HISS run on HfZrO4 (Pc), W on Hf's site next to interstitial H, net spin 1 μB at charge +2 and 2 μB at charge +1, in a metastable form at charge +2 (remark: the pair isn't bound at some charges; the host also self-traps holes; such values missed their lab check) finished: vertical transition energy for radiative hole capture, initial charge state +1 = 2.50 eV, vertical photoionisation energy for hole release from charge state +2 = 4.43 eV